At the PBEsol level, a Co dopant on a Fe site in Fe2 Mn1 N1 Sn1 [P4/mmm] (sublattice concentration 1/12) (remark: doubtful) shows a density of states within about 0.4 eV of the Fermi energy of 0.933 states/eV per atom, a degree of spin polarisation around E_F of -27.05 %, a total spin magnetic moment of the cell of 9.596 μB and a maximum spin magnetic moment on a single atom of 1.574 μB.
According to HSE06, the (11-20) face of As2 Ca2 Ra1 [P-3m1] (4.9 Å thick film) has a calculated E_gap of 1.59 eV.
According to AM05, Al1 Ga3 In2 P4 Sb2 [Cm] has a calculated E_gap of 0.00 eV.
At the PBEsol level, the (110) face of Ag4 Au1 Zn4 [I4/mmm] (18.6 Å thick film) shows a calculated E_gap of 0.00 eV.